{"compound": "TiMgB4", "space_group": "P6/mmm", "method": "r²SCAN", "mean net atomic charge of Mg from Bader analysis [e]": 1.68, "mean net atomic charge of Ti from Bader analysis [e]": 1.58, "mean net atomic charge of B from Bader analysis [e]": -0.81}
{"compound": "Sc4SbTe3", "space_group": "Cmmm", "method": "r2SCAN+rVV10", "mean net atomic charge of Sc from Bader analysis [e]": 1.53, "mean net atomic charge of Sb from Bader analysis [e]": -1.79, "mean net atomic charge of Te from Bader analysis [e]": -1.45}
{"compound": "Ni8N", "space_group": "Fm-3m", "method": "r²SCAN", "mean net atomic charge of Ni from Bader analysis [e]": 0.14, "mean net atomic charge of N from Bader analysis [e]": -1.12}
{"compound": "CsCl-type potassium iodide", "method": "r2SCAN+rVV10", "mean net atomic charge of K from Bader analysis [e]": 0.83, "mean net atomic charge of I from Bader analysis [e]": -0.83}
{"compound": "niobium mononitride", "space_group": "P-62m", "method": "r²SCAN", "mean net atomic charge of Nb from Bader analysis [e]": 1.64, "mean net atomic charge of N from Bader analysis [e]": -1.64}
{"compound": "Ti2MnNiPd2Al2", "space_group": "P-4m2", "method": "r²SCAN", "mean net atomic charge of Ti from Bader analysis [e]": 1.42, "mean net atomic charge of Mn from Bader analysis [e]": -0.86, "mean net atomic charge of Ni from Bader analysis [e]": -1.12, "mean net atomic charge of Pd from Bader analysis [e]": -1.96, "mean net atomic charge of Al from Bader analysis [e]": 1.53}
{"compound": "Pd2Au3", "space_group": "Cmcm", "method": "r²SCAN", "mean net atomic charge of Pd from Bader analysis [e]": 0.09, "mean net atomic charge of Au from Bader analysis [e]": -0.06}
{"compound": "PbYbCuSe3", "space_group": "Pnma", "method": "r²SCAN", "mean net atomic charge of Pb from Bader analysis [e]": 1.06, "mean net atomic charge of Yb from Bader analysis [e]": 1.70, "mean net atomic charge of Cu from Bader analysis [e]": 0.34, "mean net atomic charge of Se from Bader analysis [e]": -1.03}
{"compound": "AuPbO2", "space_group": "P-1", "method": "r²SCAN", "mean net atomic charge of Pb from Bader analysis [e]": 1.33, "mean net atomic charge of Au from Bader analysis [e]": 0.74, "mean net atomic charge of O from Bader analysis [e]": -1.04}
{"compound": "Ni7CrAs2Te2", "space_group": "I4/mmm", "method": "r²SCAN", "mean net atomic charge of Cr from Bader analysis [e]": 0.85, "mean net atomic charge of Ni from Bader analysis [e]": -0.08, "mean net atomic charge of As from Bader analysis [e]": -0.14, "mean net atomic charge of Te from Bader analysis [e]": 0.00}
{"compound": "hexagonal TlNiF3", "space_group": "P63/mmc", "method": "r2SCAN+U", "mean net atomic charge of Tl from Bader analysis [e]": 0.90, "mean net atomic charge of Ni from Bader analysis [e]": 1.48, "mean net atomic charge of F from Bader analysis [e]": -0.79}
{"compound": "Y7La3", "space_group": "C2/m", "method": "r²SCAN", "mean net atomic charge of La from Bader analysis [e]": -0.05, "mean net atomic charge of Y from Bader analysis [e]": 0.02}
{"compound": "RuMg2La", "space_group": "Pnma", "method": "r²SCAN", "mean net atomic charge of La from Bader analysis [e]": 0.96, "mean net atomic charge of Mg from Bader analysis [e]": 1.28, "mean net atomic charge of Ru from Bader analysis [e]": -3.52}
{"compound": "GdKCl4", "space_group": "P-1", "method": "r2SCAN+rVV10", "mean net atomic charge of K from Bader analysis [e]": 0.87, "mean net atomic charge of Gd from Bader analysis [e]": 2.12, "mean net atomic charge of Cl from Bader analysis [e]": -0.75}
{"compound": "(NH4)2InF5", "space_group": "C2/c", "method": "r2SCAN+rVV10", "mean net atomic charge of N from Bader analysis [e]": -1.21, "mean net atomic charge of H from Bader analysis [e]": 0.52, "mean net atomic charge of In from Bader analysis [e]": 2.19, "mean net atomic charge of F from Bader analysis [e]": -0.78}
{"compound": "Nb2BS MAX phase", "method": "r²SCAN", "mean net atomic charge of Nb from Bader analysis [e]": 1.43, "mean net atomic charge of B from Bader analysis [e]": -1.63, "mean net atomic charge of S from Bader analysis [e]": -1.23}
{"compound": "Cu2Ba2SbP", "space_group": "P-6m2", "method": "r2SCAN+rVV10", "mean net atomic charge of Ba from Bader analysis [e]": 1.29, "mean net atomic charge of Cu from Bader analysis [e]": -0.14, "mean net atomic charge of Sb from Bader analysis [e]": -0.98, "mean net atomic charge of P from Bader analysis [e]": -1.33}
{"compound": "Zn8Nb3Zr", "space_group": "P3m1", "method": "r²SCAN", "mean net atomic charge of Zr from Bader analysis [e]": 1.29, "mean net atomic charge of Nb from Bader analysis [e]": 0.62, "mean net atomic charge of Zn from Bader analysis [e]": -0.39}
{"compound": "V5Cs3O14", "space_group": "P31m", "method": "r²SCAN", "mean net atomic charge of Cs from Bader analysis [e]": 0.91, "mean net atomic charge of V from Bader analysis [e]": 2.29, "mean net atomic charge of O from Bader analysis [e]": -1.01}
{"compound": "MnTlCsBr4", "space_group": "P2_1/m", "method": "r2SCAN+U+rVV10", "mean net atomic charge of Cs from Bader analysis [e]": 0.86, "mean net atomic charge of Tl from Bader analysis [e]": 0.70, "mean net atomic charge of Mn from Bader analysis [e]": 1.27, "mean net atomic charge of Br from Bader analysis [e]": -0.71}
{"compound": "AlBa2F7", "space_group": "C2/c", "method": "r²SCAN", "mean net atomic charge of Ba from Bader analysis [e]": 1.74, "mean net atomic charge of Al from Bader analysis [e]": 2.62, "mean net atomic charge of F from Bader analysis [e]": -0.87}
{"compound": "neon", "space_group": "Fm-3m", "method": "r2SCAN+rVV10", "mean net atomic charge of Ne from Bader analysis [e]": 0.00}
{"compound": "Co3Ti4", "space_group": "R-3", "method": "r²SCAN", "mean net atomic charge of Ti from Bader analysis [e]": 1.10, "mean net atomic charge of Co from Bader analysis [e]": -1.46}
{"compound": "Pd5SrSb2", "space_group": "Immm", "method": "r²SCAN", "mean net atomic charge of Sr from Bader analysis [e]": 1.44, "mean net atomic charge of Pd from Bader analysis [e]": -0.39, "mean net atomic charge of Sb from Bader analysis [e]": 0.26}